First-principles data

formula  space group  functional  remark  average Au-site bond length (12 nearest neighbors) [Å]
monoclinic Cr3Au7  C2/m  r2SCAN meta-GGA  not the ground state  2.892
monoclinic MoAu3Ni  C2/c  r2SCAN meta-GGA  -  2.825
monoclinic MoIrAu  P21/m  r2SCAN meta-GGA  -  2.804
monoclinic FeNi8Au2  C2/m  DFT (PBEsol)  -  2.626